First-principles data

Formula & System & Theory & Remark & Result \\
\hline
Si(110), with one H on each top Si atom & etch step (*Si)(*SiH)2Si(OH) + H2O(g) → (*SiH)2Si(OH)2 + *SiH (H2O breaking the Si-Si back bond), 1.25 nm² cell & HSE06-D3(BJ)//r2SCAN+rVV10 & r2SCAN+rVV10 missed its lab check on barriers & activation barrier (from the adsorbed state) 1.48 eV; transition-state energy (relative to the separated reactants) 1.11 eV; reverse barrier 1.44 eV \\
MoO2Cl2 adsorbed at a hydroxylated wurtzite ZnO(0001) surface bearing 5.6 OH in bridging sites per nm² & 0.92 intact molecules per nm² & ωB97M-V//r2SCAN+rVV10 & not checked against measurements; partly dissociated, with a bond stretched by over 18%; the slab has an unscreened polarization field; a bond of the surface opens & adsorption energy (negative if bound) -3.56 eV \\